First-principles data

monoclinic CdSiAsP [Cc, no. 9], arsenic vacancy; r2SCAN with HSE06 band edges; charge-state transition level (0/1−) referenced to the VBM: 0.72 eV; charge-state transition level (0/1−) under the CBM: 1.09 eV; charge-state transition level (1−/2−) referenced to the VBM: 1.69 eV; charge-state transition level (1−/2−) under the CBM: 0.13 eV
In1.5Lu0.5Si2O7 [C2/m, no. 12], randomly substituted solid solution; DFT (r2SCAN); average volume per atom: 12.1 Å³ per atom